[HSE06] Cu₂HPO₄ (#1): calculated minimum vertical band gap = 3.332 eV
[PBEsol] Zn2VSe4 (I-4), +1.2% biaxial strain in the (001) plane: net spin moment = 0.14 μ_B/atom